crystal, symmetry, case, theory, remark, result, experiment
BeLiVO4, I-4, +0.75% biaxial strain in the (100) plane, DFT-r2SCAN, -, softest optical mode frequency at q = 0 (negative if unstable) 226.0 cm⁻¹; ε∞ (isotropic average) 3.335; static refractive index n(0) averaged over directions 1.826, -
MnCo2Sn3, Cmmm, "+2% biaxial strain in the (100) plane, other dimensions held", DFT-PBEsol, -, DOS near EF (about ±0.2 eV) 0.672 states/eV per atom; spin polarisation near the Fermi level -15.84 %; maximum local spin moment 2.707 μ_B; E_strained − E_unstrained 12.52 meV/atom; avg. in-plane stress (+ = tension) 5.589 GPa, -
LaPd5P, P4/mmm, -, PET-OMat-S (machine-learned potential), -, softest optical mode frequency at q = 0 (negative if unstable) 71.95 cm⁻¹, -
pyrochlore Lu2Ti2O7, Fd-3m, -, DFT-PBEsol, -, calculated energy gap 2.58 eV, -
ZnTe, P6_3mc, -, DFT-HSE06, -, calculated Eg^dir 2.263 eV, "ZnTe (zinc blende, F-43m): band gap = 2.25 eV"
LuYInGa, P4mm, -, WC+SOC, doubtful, DOS near EF (about ±0.2 eV) 0.600 states/eV per atom; average Fermi velocity 4.332 10⁵ m/s, -
WAl5, R32, -, DFT-HSE06, -, DOS near EF (about ±0.2 eV) 0.256 states/eV per atom, -
Zr2TiVN4, P3m1, -, PET-OMat-S (machine-learned potential), -, G_VRH 105.4 GPa; modulus of elasticity (Hill average) 276.2 GPa; single-crystal elastic constant C11 424.9 GPa; single-crystal elastic constant C12 133.2 GPa; single-crystal elastic constant C13 143.5 GPa; single-crystal elastic constant C33 493.7 GPa, -
BSeF, Amm2, on the lattice of BSF, HSE06+D3, -, softest optical mode frequency at q = 0 (negative if unstable) 82.20 cm⁻¹, -
monoclinic Ba2BiTaO6, -, -2% uniaxial strain along [001], PET-OMat-S (machine-learned potential), -, E_strained − E_unstrained 3.181 meV/atom; uniaxial stress (tension positive) -3.105 GPa, -
B3 SrTe, -, -, PET-MAD-S 1.6 (machine-learned potential), -, E_f -1.73 eV atom⁻¹, -
BiAlO3, P4mm, at 10 GPa, CAM-B3LYP, -, calculated energy gap 5.67 eV, -